Computed values

Within PET-OMat-S (machine-learned potential), a Fe-on-Ag substitution in L1₂-ordered Pt3Ag (substitution level 1/8) is found to have an energy of substitution of -0.98 eV.
Pt substituting for Mo in MoB [C2/c] (1 in 14) was studied in MACE-MPA-0 (machine-learned potential), where its energy of substitution equals 1.89 eV.
Within HSE06, a Fe-on-Mn substitution in Ti-V-Cr-Mn compound TiVCrMn [P4mm, no. 99] (substitution level 1/8) is found to have an energy of substitution of -0.98 eV.
An I-on-Te substitution in Na3TeH [P63/mmc, no. 194] (substitution level 1/6) was studied in PBEsol+D3(BJ) (remark: doubtful: it includes the strain energy of another functional's geometry), where its energy of substitution equals 0.65 eV.
Within r2SCAN, Br substituting for Se in Ga2SSeTe [Cc] (1 in 6) is found to have an energy of substitution of 1.35 eV.
An Al-on-Mo substitution in AlB2-type MoB2 (substitution level 1/8) was studied in MACE-MPA-0 (machine-learned potential), where its energy of substitution equals 0.33 eV.
Within vdW-DF2, an Ag-on-Ir substitution in Ti-Cr-Ir compound Ti2CrIr [P4/mmm, no. 123] (substitution level 1/8) (remark: doubtful: it includes the strain energy of another functional's geometry) is found to have an energy of substitution of 2.41 eV.
Within LDA, an Al-on-Fe substitution in cubic perovskite SrFeO3 (substitution level 1/8) (remark: doubtful: it includes the strain energy of another functional's geometry) is found to have an energy of substitution of -4.02 eV.
Te substituting for Se in MgZn3Se4 [P-43m] (1 in 16) was studied in r2SCAN, where its energy of substitution equals 0.78 eV.
Within PBEsol, an Au-on-Ti substitution in L12 TiPt3 (substitution level 1/8) (remark: doubtful) is found to have an energy of substitution of 2.67 eV.
Te substituting for Se (next to 1 Hf and 2 Ta) in TiHf2TaSe8 [C2/m] (1 in 24) was studied in LDA (remark: doubtful: it includes the strain energy of another functional's geometry), where its energy of substitution equals 0.82 eV.
Within OFR2, an In-on-Zn substitution in orthorhombic ZnSiN2 [Pna21, no. 33] (substitution level 1/8) (remark: doubtful: it includes the strain energy of another functional's geometry) is found to have an energy of substitution of 2.84 eV.
An As-on-S substitution (site 4 of 4) in In3GaS4Te2 [Cm, no. 8] (substitution level 1/12) was studied in PBEsol, where its energy of substitution equals 1.46 eV.
Within r2SCAN, an Ag-on-Zn substitution in stannite Cu2ZnSnS4 (substitution level 1/4) is found to have an energy of substitution of 1.63 eV.
Within LDA, Si substituting for P in CsNaCuP [P21/m] (1 in 8) (remark: doubtful: it includes the strain energy of another functional's geometry) is found to have an energy of substitution of 2.12 eV.
Within r2SCAN+rVV10, Ga substituting for Sn in SnSb2Te4 [R-3m] (1 in 4) is found to have an energy of substitution of 0.25 eV.